Simulation summary

Calculations on a 2D sheet of ZrMoSe<sub>4</sub> with DFT-PBEsol yield a workfunction of 5.7 eV. With WC, we obtain for a 2D sheet of TiSnSe<sub>4</sub> (constrained to the HfSnSe<sub>4</sub> lattice) a workfunction of 6.0 eV. Calculations on a sheet of HgGaSSe (-1% biaxial strain in its plane) with DFT-PBE (remark: doubtful) yield a workfunction of 5.9 eV. With DFT-PBE, we obtain for a 2D sheet of MoZrS<sub>4</sub> (constrained to the MoReS<sub>4</sub> lattice) a workfunction of 5.9 eV. With RPBE+SOC, we obtain for a 2D sheet of AsNbS<sub>4</sub> (remark: doubtful) a workfunction of 5.7 eV. Calculations on a 2D sheet of TaSnS<sub>4</sub> with DFT-PBE yield a workfunction of 5.6 eV. With WC, we obtain for a sheet of MoSe2 a workfunction of 5.1 eV. With DFT-PBEsol, we obtain for a 2D sheet of titanium trifluoride a workfunction of 4.7 eV. With DFT-PBEsol, we obtain for a 2D sheet of TiSSe a workfunction of 5.5 eV. Calculations on a 2D sheet of RuOCl<sub>2</sub> (biaxially strained in plane by +1%) with DFT-PBE yield a workfunction of 5.8 eV. Calculations on a 2D sheet of tantalum disulfide with DFT-r2SCAN yield a workfunction of 5.1 eV. Calculations on an isolated sheet of Cd₂AsBr with DFT (LDA) yield a workfunction of 4.5 eV.